r²SCAN+rVV10 predicts that amorphous Al78Ti14Hf8 oxide (remark: a learned potential made the glass) has a mass per unit volume of 3.979 g/cm^3, a modulus of elasticity of 164 GPa, an average cation coordination of 4.94, a bond length averaged over all bonds of 1.864 Å and a formation energy per atom of -3.28 eV atom⁻¹.
DFT (r2SCAN) predicts that Si0.77Mg0.23OxNy glass (N/(N+O) = 0.68) (remark: a learned potential made the glass) has an ε_s of 8.73.
a learned potential predicts that SiOxNy glass (N/(N+O) = 0.23) has a density (d) of 2.468 g/cm^3, a total atomic number density of 74.20 atoms/nm³ and a mean coordination of the cations of 3.997.
DFT (r2SCAN) predicts that Zr0.9Hf0.1O2 glass (remark: a learned potential made the glass) has an ε_s of 25.3.
r²SCAN+rVV10 predicts that Al0.64Y0.24Ca0.12OxNy glass (N/(N+O) = 0.17) (remark: a learned potential made the glass) has a mass per unit volume of 3.601 g/cm^3, a modulus of elasticity of 123 GPa, an average cation coordination of 4.87, a bond length averaged over all bonds of 2.054 Å and a formation energy per atom of -3.03 eV atom⁻¹.
r²SCAN with HSE06's shift gives amorphous Zr32Si28La22Hf18 oxide (remark: a learned potential made the glass) a calculated optical band gap E_g from the Tauc plot of 5.54 eV and a n at 633 nm of 1.951.
DFT (r2SCAN) gives Sn0.67Zn0.33O1.67 glass (remark: a learned potential made the glass) an ε_s of 14.2.
DFT (r2SCAN) predicts that Y0.56Al0.28Zr0.16O1.58 glass (remark: a learned potential made the glass) has an ε_s of 17.1.
r²SCAN with HSE06's shift gives amorphous Ge48As5S25Se22 (remark: a learned potential made the glass; this method failed a lab check: Tauc gap, between like materials) a calculated optical band gap E_g from the Tauc plot of 0.965 eV.
r²SCAN with HSE06's shift gives amorphous Ge47Se30Te23 (remark: a learned potential made the glass) a n at 1550 nm of 4.056.
DFT (r2SCAN) gives non-crystalline B14Co60Fe26 (remark: a learned potential made the glass) a mass per unit volume of 8.181 g/cm^3, a CN_avg of 12.3, a bond length averaged over all bonds of 2.461 Å and a formation energy per atom of 0.0409 eV atom⁻¹.
DFT (r2SCAN) gives Hf0.53La0.38Zr0.09OxNy glass (N/(N+O) = 0.36) (remark: a learned potential made the glass) an ε_s of 23.2.
DFT (r2SCAN) predicts that Hf0.62Zr0.21La0.17O1.915 glass (remark: a learned potential made the glass) has an ε_s of 22.6.
DFT (r2SCAN) gives Ta0.9Hf0.1O2.45 glass (remark: a learned potential made the glass) an ε_s of 18.1.
r²SCAN with HSE06's shift predicts that Ge23P7S31Se39 glass (remark: a learned potential made the glass) has a n at 1550 nm of 2.294.
DFT (r2SCAN) gives amorphous Si58La36Zn6 oxide (remark: a learned potential made the glass) an ε_s of 11.4.